First-principles data

At the r2SCAN+rVV10 level, tetrakis(dimethylamido)hafnium adsorbed on a full inhibitor layer of butyltrihydroxysilane (bound by Si(nBu)(OH)3 + NH2* → SiC4H11O3* + NH3; 3.4 per nm²) on amorphous Si3N4 with 4.3 NH2 and 4.3 NH per nm² (1.16 nm² cell) (remark: not checked against measurements; one patch of a glass that a learned potential made; the slab has a lower form) shows a molecular adsorption energy (negative if bound) of -0.80 eV.
According to r2SCAN+rVV10, Si2Cl6 adsorbed on a-SiO2 with an OH site density of 4.1 sites/nm² (1.45 nm² cell) (remark: not checked against measurements; one patch of a glass that a learned potential made; the slab has a lower form) has a molecular adsorption energy (negative if bound) of -0.77 eV.
According to r2SCAN+rVV10, tricarbonyl(cycloheptatriene)molybdenum adsorbed on a full inhibitor layer of acetylacetone (enol) (bound by Hacac + OH* → C5H7O2* + H2O; 3.6 per nm²), less one molecule per cell, on a-Al2O3 with an OH site density of 7.2 sites/nm² (1.11 nm² cell) (remark: not checked against measurements; one patch of a glass that a learned potential made; the slab has a lower form) has a molecular adsorption energy (negative if bound) of -0.73 eV.
At the r2SCAN+rVV10 level, tetrakis(dimethylamido)zirconium adsorbed on a full inhibitor layer of (dimethylamino)trimethylsilane (bound by SiMe3(NMe2) → SiC5H14N* + ½ H2; 2.0 per nm²) on clean (110) facet of W (1.48 nm² cell) (remark: not checked against measurements) shows a molecular adsorption energy (negative if bound) of -0.70 eV.
At the r2SCAN+rVV10 level, diethylzinc adsorbed on a full inhibitor layer of aniline (bound by aniline → C6H6N* + ½ H2; 2.6 per nm²), less one molecule per cell, on clean (110) facet of Mo (1.54 nm² cell) (remark: not checked against measurements) shows a molecular adsorption energy (negative if bound) of -1.95 eV.
At the rev-vdW-DF2//r2SCAN+rVV10 level, MoO2Cl2 adsorbed on a full inhibitor layer of acetylacetone (enol) (bound by Hacac + OH* → C5H7O2* + H2O; 3.3 per nm²) on a-HfO2 with an OH site density of 6.7 sites/nm² (1.19 nm² cell) (remark: not checked against measurements; one patch of a glass that a learned potential made) shows a molecular adsorption energy (negative if bound) of -0.56 eV.
At the r2SCAN+rVV10 level, tetrakis(dimethylamido)hafnium adsorbed on a full inhibitor layer of butylphosphonic acid (bound by BuPO3H2 → PC4H10O3* + ½ H2; 5.4 per nm²) on clean (111) facet of Cu (1.48 nm² cell) (remark: not checked against measurements) shows a molecular adsorption energy (negative if bound) of -0.54 eV.
According to rev-vdW-DF2//r2SCAN+rVV10, trichloro(cyclopentadienyl)hafnium adsorbed on a full inhibitor layer of acetic acid (bound by AcOH → C2H3O2* + ½ H2; 7.6 per nm²), less one molecule per cell, on clean (0001) facet of Ru (1.57 nm² cell) (remark: not checked against measurements) has a molecular adsorption energy (negative if bound) of -0.34 eV.
According to optB88-vdW//r2SCAN+rVV10, MoCl5 adsorbed on a full inhibitor layer of pivalic acid (bound by tBuCOOH → C5H9O2* + ½ H2; 3.9 per nm²) on clean TiN (100) facet (1.78 nm² cell) (remark: not checked against measurements; the adsorbed precursor is ionized, so this holds only at about one per cell; the reference layer relaxed to a lower form) has a molecular adsorption energy (negative if bound) of -1.46 eV.